Calculated properties

[r2SCAN+rVV10] Nb16CsSi4Te8Se8 (space group P4/m): volume per atom = 25.6 Å3/atom